Computed values

Within HSE06 on r2SCAN geometries, a metal with a share of the trapped electrons at an O vacancy (charge 0) in In-Ga-O in the amorphous phase (In:Ga at. ratio 3:1) (remark: such values missed their lab check, which had only other elements; a learned potential made the glass; some sites may ionize in a larger cell; some sites aren't minima in HSE06; some sites include a lasting rearrangement of the glass) is found to have a mean absolute nuclear quadrupole coupling constant C_Q of indium-115 across the 5 sites with 5 bonded oxygen neighbours of 203 MHz.

Within r²SCAN, the nearest metal to an H on metal at an O vacancy holding one H (charge -1; with two electrons trapped on metals) in InGaZnO4 with an amorphous structure (remark: such values missed their lab check, which had only other elements; a learned potential made the glass; most sites may ionize in a larger cell; some sites include a lasting rearrangement of the glass; most sites are probably less stable than at charge +1) is found to have a 13-site mean of the magnitude of C_Q = eQV_zz/h for In-115 where the atom in question is In of 287 MHz, a smallest ¹¹⁵In NMR quadrupolar coupling magnitude C_Q among 13 sites where the atom in question is indium of 93 MHz, a max. absolute ¹¹⁵In QCC (C_Q, 13 In sites) of 414 MHz, a 1σ variation over 13 In sites in the unsigned ¹¹⁵In NMR quadrupolar coupling C_Q of 89 MHz, a size of the quadrupole coupling C_Q of ¹¹⁵In (mean over the 5 sites where it's bonded to 4 O and 1 H) of 279 MHz and a size of the quadrupole coupling C_Q of ¹¹⁵In (mean over the 6 sites where it's bonded to 5 O and 1 H) of 253 MHz.

A metal with a share of the trapped electrons at an O vacancy (charge 0) in amorphous InGaZnO_x (In/Ga/Zn molar ratio 3/1/2) was studied in HSE06 on r2SCAN geometries (remark: such values missed their lab check, which had only other elements; a learned potential made the glass; some sites may ionize in a larger cell; some sites include a lasting rearrangement of the glass), where its mean absolute nuclear quadrupole coupling constant C_Q of indium-115 across the 7 sites with 5 bonded oxygen neighbours equals 160 MHz.